Calculated properties

Within r2SCAN+rVV10, an unsupported (111) nanosheet comprising 4 cationic layers of orthorhombic Pca21-Hf0.5Zr0.5O2 (polarization along c, alternating Hf and Zr planes, 1 F⁻ adsorbed on the positive surface and as many O replaced by F on the negative surface per 45 Å² cell) (remark: not checked against measurements) is found to have a mean d(M–O_4c) at the P⁻ surface of 2.18 angstrom and an avg. O Bader charge (bound to 4 cations, negative polar face) of -1.33 e. an unsupported (001) nanosheet comprising 4 cationic layers of orthorhombic Pca21-HfO2 (polar direction c, 26 Å² surface cell with 1 F⁻ attached to the positive face and 1 O exchanged for F on the negative face) was studied in r2SCAN+rVV10 (remark: not checked against measurements), where its average bond length of 4-fold coordinated O at the positive polar surface equals 2.17 angstrom and its mean QTAIM charge of O with 4 nearest-neighbour cations at the polarisation's positive face equals -1.34 e.